First-principles data

We ran CHGNet 0.3.0 (machine-learned potential) on the (100) facet of TiIrO4 [Cmmm, No. 65] (6.4 Å film) and found that its E_surf is 0.69 J/m2.
When the (100) surface of Pb2SnSeTe2 [Imm2] (6.7 Å film) is calculated with r2SCAN meta-GGA, the E_surf is 0.48 J/m2.
When the (001) facet of MnFe2Co2 [Immm, No. 71] (18.4 Å film) is calculated with PET-OMat-S (machine-learned potential), the E_surf is 2.64 J/m2.
We ran SevenNet-0 (machine-learned potential) on the (110) facet of B2 CoFe (8.0 Å film) and found that its E_surf is 1.96 J/m2.
When the (110) surface of YAlSi [Cmcm] (11.1 Å film) is calculated with GGA-PBEsol, the E_surf is 1.59 J/m2.
We ran GGA-PBEsol on the (010) facet of MgZn2S3 [Cc, No. 9] (11.5 Å film) (remark: doubtful: it includes the strain energy of another functional's geometry) and found that its E_surf is 0.66 J/m2.
When the (11-20) surface of delafossite CuGaO2 [R-3m] (5.9 Å film) is calculated with GGA-PBEsol, the E_surf is 1.04 J/m2.
When the (11-20) facet of Hf2CH [R-3m, No. 166] (9.8 Å film) is calculated with GGA-PBEsol, the E_surf is 2.94 J/m2.